one calcium atom on free-standing monolayer 1H-MoSe2 with a vacancy of one molybdenum and three of its selenium neighbours (cut from the upper face), where the adatom comes to rest from above, 2D periodic sheet model with 77 atoms | r2SCAN+rVV10 | highest filled level relative to the vacuum (on the atom's side): -5.20 eV | lowest empty level relative to the vacuum (on the atom's side): -4.60 eV
Ga single atom + V_Se(top) + V_Se(bottom), nearest pair, in free-standing 1T-PtSe2 monolayer, relaxed adsorbed position, 46 atoms per periodic cell of the sheet | HSE06+rVV10 on r2SCAN+rVV10 geometries | highest filled level relative to the vacuum (on the atom's side): -5.61 eV | lowest empty level relative to the vacuum (on the atom's side): -4.92 eV
Re/1H-WSe2 monolayer with one upper-face Se monovacancy (one Re atom, no substrate), where the adatom comes to rest from above, 2D periodic sheet model with 80 atoms | r2SCAN+rVV10 | highest filled level relative to the vacuum (on the atom's side): -5.06 eV | lowest empty level relative to the vacuum (on the atom's side): -3.58 eV
one Sr atom on free-standing monolayer 1H-WS2 with two neighbouring empty S columns, where it lands, in a periodic sheet of 77 atoms | r2SCAN+rVV10 | highest filled level relative to the vacuum (on the atom's side): -4.57 eV | lowest empty level relative to the vacuum (on the atom's side): -3.83 eV